Computed values

1. (100) surface of HfF4, reaction Hf(CO)2* + 4 F* → Hf vacancy + HfF4(CO)2(g) at a top Hf atom (originally bonded to 6 F), surface unit cell of 1.52 nm²: RPBE//r2SCAN+rVV10 (remark: not checked against measurements) E_des of the etch product 0.20 eV
2. amorphous AlOF model, reaction Al(C2H5)2* + F* → Al vacancy + AlF(C2H5)2(g) at a top Al atom (originally bonded to 4 F and 2 O), with surface reconstruction, 1.39 nm² surface cell: HSE06-D3(BJ)//r2SCAN+rVV10 (remark: not checked against measurements; a state may be metastable; one site of one small amorphous model) E_des of the etch product 4.20 eV
3. amorphous HfO2 with 6.7 F/nm², reaction Hf(TMEDA)* + 4 F* → Hf vacancy + HfF4(TMEDA)(g) (TMEDA = tetramethylethylenediamine) at a top Hf atom (originally bonded to 5 F and 1 O), surface unit cell of 1.19 nm²: ωB97M-V//r2SCAN+rVV10 (remark: not checked against measurements; a state may be metastable; one patch of a glass that a learned potential made; the surface is metastable, as it has a lower form) E_des of the etch product 4.46 eV
4. six-coordinated surface site of GaF3(01-12), reaction GaCl2* + F* → Ga vacancy + GaFCl2(g) at a top Ga atom (originally bonded to 6 F), surface unit cell of 2.01 nm²: ωB97M-V//r2SCAN+rVV10 (remark: not checked against measurements; a state may be metastable) E_des of the etch product 3.64 eV
5. α-Al2O3(0001) slab with a fluorinated surface holding 10.2 F per nm², reaction Al(HCOO)2* + F* → Al vacancy + AlF(HCOO)2(g) at a top Al atom (originally bonded to 3 F and 3 O), with surface reconstruction, 1.37 nm² surface cell: r2SCAN+rVV10 (remark: not checked against measurements; the starting site has a lower form; the surface has many rebuilt forms, and lower ones may exist) E_des of the etch product 5.98 eV
6. (10-14) surface of MgCl2, reaction MgH2* → Mg vacancy + MgH2(g) at a top Mg atom (originally bonded to 5 Cl), surface unit cell of 1.56 nm²: ωB97M-V//r2SCAN+rVV10 (remark: not checked against measurements) E_des of the etch product 2.62 eV
7. (111) surface of SrF2, reaction Sr(acac)2* → Sr vacancy + Sr(acac)2(g) at a top Sr atom (originally bonded to 7 F), surface unit cell of 1.29 nm²: rev-vdW-DF2//r2SCAN+rVV10 (remark: not checked against measurements; crowded by its periodic images) E_des of the etch product 4.48 eV
8. (01-12) surface of InF3, reaction InBr2* + F* → In vacancy + InFBr2(g) at a top In atom (originally bonded to 6 F), surface unit cell of 1.17 nm²: HSE06-D3(BJ)//r2SCAN+rVV10 (remark: not checked against measurements; a state may be metastable) E_des of the etch product 3.83 eV